Computed values

Q: What does hybrid DFT (HSE06) give for an aluminum atom occupying a germanium lattice site adjacent to a hydrogen interstitial in alpha-quartz germanium dioxide (in its lowest form at each charge) (remark: the supercell may bias an open shell's anisotropy; not checked against measurements)?
A: The thermodynamic transition level ε(+1/0) relative to the valence band maximum at a hydrostatic volumetric strain of -1.5% is 0.609 eV, the thermodynamic transition level ε(+1/0) relative to the valence band maximum at a hydrostatic volumetric strain of +1.5% is 0.584 eV, the Fermi level above E_V at which the stable charge state changes between +1 and 0, with -2% biaxial strain in the (001) plane is 0.628 eV, the Fermi level above E_V at which the stable charge state changes between +1 and 0, with +2% biaxial strain in the (001) plane is 0.542 eV, the thermodynamic transition level (+1/0) relative to the valence band maximum, uniaxial stress along [100] giving -1% strain, energetically preferred orientation is 0.598 eV and the thermodynamic transition level (+1/0) relative to the valence band maximum, uniaxial stress along [100] giving +1% strain, energetically preferred orientation is 0.589 eV.